First-principles data

We ran PBEsol on LiPdBe4 (F-43m) and found that its electron-phonon resistivity at 300 K is 12.1 μΩ cm. When ScHfN2 (P4/mmm) is calculated with r2SCAN, the electron-phonon resistivity at 300 K is 10.0 μΩ cm.